Compound, Symmetry, Method, Result
La3TiAl2O9, P4/mmm, DFT (PBE), DOS within ~0.4 eV of EF 0.187 states/eV per atom; spin polarization around the Fermi energy 28.65 %
ScCu2AlO4, P-3m1, DFT (LDA), bulk modulus 174 GPa